Computed values

A Hg dopant on a Cu site (Hg_Cu) (site 1 of 2) in Ga3InCu4O8 [P2/m, No. 10] (1 out of 8) was studied in PBEsol, where its calculated gap between filled and empty levels equals 0.000 eV.
Within HSE06@PBE, an Al dopant on a Sn site (Al_Sn) in a sheet of SnGeS2 (25% Al doping) is found to have a calculated gap between filled and empty levels of 0.650 eV, a net spin moment of the cell of 1 μB and a largest spin moment on one atom of 0.151 μB.
Within PBE+D3(BJ), an As dopant on a Se site (As_Se) in Sb4SeTe5 [P2/m, No. 10] (1 out of 4) is found to have a calculated gap between filled and empty levels of 0.000 eV.
Se substituting for P (site 2 of 3) in Nb3AsP2 [C2] (1 in 12) was studied in PBE, where its calculated gap between filled and empty levels equals 0.000 eV.
Within LDA, P substituting for S in Mo2STe3 [P3m1] (1 in 4) is found to have a calculated gap between filled and empty levels of 0.000 eV.
Within PBEsol, a Sb dopant on a Hf site (Sb_Hf) in Sn2Hf2S7Te [Cm, No. 8] (1 out of 4) is found to have a calculated gap between filled and empty levels of 0.000 eV.
Within HSE06+D3(BJ), a sheet of C is found to have a calculated gap between filled and empty levels of 0.000 eV.
Within LDA, a Cr dopant on a Mo site (Cr_Mo) (next to 3 Se and 3 Te) in MoSeTe [P-6m2, No. 187] (25% Cr doping) (remark: doubtful) is found to have a calculated gap between filled and empty levels of 0.000 eV.
Within PBEsol, a neutral Cr-on-Cu antisite in CuCrS2 [R3m] (28-atom cell) is found to have a calculated gap between filled and empty levels of 0.000 eV.
Within r2SCAN, a neutral vacant Ge site (Va_Ge) in SiGe [P3m1, No. 156] (36-atom host supercell) (remark: doubtful: the moment doesn't fit the electron count, so bands are partly filled on this k-mesh) is found to have a calculated gap between filled and empty levels of 0.000 eV.
A neutral Sb interstitial (Sb_i) in Al4As3Sb [Pmm2, No. 25] (32-atom host supercell) was studied in PBEsol (remark: doubtful: the moment doesn't fit the electron count, so bands are partly filled on this k-mesh), where its calculated gap between filled and empty levels equals 0.000 eV.
SnPbSi6 [R3m] was studied in r2SCAN, where its calculated gap between filled and empty levels equals 0.088 eV.
Within PBE, a Cl dopant on a Se site (Cl_Se) in Sn2HfS5Se [P3m1, No. 156] (1 out of 4) is found to have a calculated gap between filled and empty levels of 0.000 eV.
Within LDA, a neutral vacant Ge site (Va_Ge) (site 1 of 7) in Ge7Si [P3m1, No. 156] (32-atom host supercell) is found to have a calculated gap between filled and empty levels of 0.000 eV.
Within HSE06, an As dopant on a S site (As_S) (site 5 of 5) in Cd6S5Se [P3m1, No. 156] (20% As doping) (remark: doubtful: the step to a band edge, which was taken from another method's bands, may not hold here) is found to have a calculated gap between filled and empty levels of 0.000 eV.
Within B3LYP, a neutral vacant Ge site (Va_Ge) (site 4 of 5) in GeC (germanium carbide) [R3m, No. 160] (30-atom host supercell) is found to have a calculated gap between filled and empty levels of 1.106 eV and a largest spin moment on one atom of 0.475 μB.
Within PBEsol+D3(BJ), a neutral vacant Sb site (Va_Sb) (next to 4 In) in Al2In4As3Sb3 [P1, No. 1] (24-atom host supercell) is found to have a calculated gap between filled and empty levels of 0.000 eV.
A neutral Ga-on-As antisite (Ga_As) (site 6 of 8) in AlGaAs2 [P3m1, No. 156] (48-atom host supercell) was studied in r2SCAN, where its calculated gap between filled and empty levels equals 0.000 eV.
Within HSE06, Zn2Hg3MgO6 [P3m1, No. 156] is found to have a calculated gap between filled and empty levels of 0.029 eV.
Within PBE+D3(BJ), In4P2AsSb [R3m, No. 160] is found to have a calculated gap between filled and empty levels of 0.000 eV.
Ga6In2Te2SbSe5 [P3m1, No. 156] (middle one of the dopant pairs) was studied in PBE+D3(BJ), where its calculated gap between filled and empty levels equals 0.000 eV.
In5As4Sb [Cm] was studied in HSE06+D3(BJ), where its calculated gap between filled and empty levels equals 0.111 eV.
A Ga dopant on a Mg site (Ga_Mg) in MgKAs [P63mc, No. 186] (1 out of 8) was studied in PBEsol, where its calculated gap between filled and empty levels equals 0.000 eV.
A neutral vacant S site (Va_S) in CrSBr (chromium sulfide bromide) [Pmmn, No. 59] (36-atom host supercell) was studied in rVV10, where its calculated gap between filled and empty levels equals 0.000 eV.
Hf substituting for As (next to 3 Se and 3 Te) in As3SbSe3Te3 [P1] (1 in 9) was studied in PBEsol, where its calculated gap between filled and empty levels equals 0.000 eV.
Within HSE03, a neutral vacant Ge site (Va_Ge) (site 3 of 7) in SnGe7 [P3m1, No. 156] (32-atom host supercell) (remark: doubtful: the step to a band edge, which was taken from another method's bands, may not hold here) is found to have a calculated gap between filled and empty levels of 0.000 eV.
Within rVV10, a neutral Mo-on-Se antisite (Mo_Se) (site 1 of 7) in Mo2W2Se7Te [Cm, No. 8] (24-atom host supercell) is found to have a calculated gap between filled and empty levels of 0.000 eV.
A neutral S-on-Mo antisite (S_Mo) (site 4 of 4) in Mo4SSeTe6 [P3m1, No. 156] (36-atom host supercell) was studied in r2SCAN+rVV10, where its calculated gap between filled and empty levels equals 0.000 eV.
Within HSE06, a Hg dopant on a B site (Hg_B) in Na3BN2 [P21/c, No. 14] (1 out of 4) is found to have a calculated gap between filled and empty levels of 1.338 eV, a net spin moment of the cell of 1 μB and a largest spin moment on one atom of 0.433 μB.
A neutral vacant S site (Va_S) (next to 3 Sb) in BiSb3S2Te4 [Cm, No. 8] (30-atom host supercell) was studied in r2SCAN+D4, where its calculated gap between filled and empty levels equals 0.042 eV.
An As dopant on a Ge site (As_Ge) (site 3 of 7) in Ge7Si9 [P3m1, No. 156] (14.3% As doping) was studied in SCAN, where its calculated gap between filled and empty levels equals 0.000 eV.
Within PBEsol, an Ag dopant on a Sn site (Ag_Sn) in SnGeO4 [P-421m, No. 113] (1 out of 4) is found to have a calculated gap between filled and empty levels of 0.000 eV.